Simulation summary

Within r2SCAN+rVV10, Chevrel phase CaMo$_6$Se$_8$ is found to have a highest plasma frequency of any direction of 1.09 eV and a difference between the highest and the lowest plasma frequency of 0.01 eV.
thortveitite-type In$_2$Ge$_2$O$_7$ [C2/m] was studied in DFT (r2SCAN), where its density equals 5.66 g/cm³, its energy above competing phases equals -5 meV/atom and its cohesive energy equals 4.79 eV/atom.